Formula & Space group & Functional & L* (CIELAB colour) & a* & Color parameter b* & Chroma in the CIE L*a*b* colour space \\
\hline
AuCaGaY & P4mm, No. 99 & r2SCAN meta-GGA & 81 & 0.00 & 9 & 9 \\
WAl2 & P6422 & r2SCAN meta-GGA & 72 & 5 & 16 & 17 \\
B$_2$Co$_3$Zr & R-3m, No. 166 & r2SCAN meta-GGA & 80 & 0.00 & 5 & 5 \\
GaMg$_2$Rh$_3$ & Cmmm, No. 65 & r2SCAN meta-GGA & 77 & 0.00 & 2 & 2 \\